Computed values

Calculations on the gas-phase dissociation IrMeF2 → IrMeF + F with CCSD(T)//ωB97X-D3(BJ) (remark: not checked against measurements; a ground state's spin is unsure) yield a bond dissociation energy (BDE) at 0 K of 4.51 eV.
With ωB97M-V//ωB97X-D3(BJ), we obtain for the gas-phase dissociation SiClBr2 → SiBr2 + Cl (remark: not checked against measurements) a bond dissociation energy (BDE) at 0 K of 2.75 eV.
Calculations on GaH(OH) → Ga(OH) + H (gas phase) with B2GP-PLYP-D3(BJ)//ωB97X-D3(BJ) (remark: not checked against measurements) yield a bond dissociation energy (BDE) at 0 K of 0.99 eV.
Calculations on the gas-phase dissociation Mo(C6H6)(CO)3 → Mo(C6H6)(CO)2 + CO with B2GP-PLYP-D3(BJ)//ωB97X-D3(BJ) (remark: not checked against measurements) yield a bond dissociation energy (BDE) at 0 K of 2.34 eV.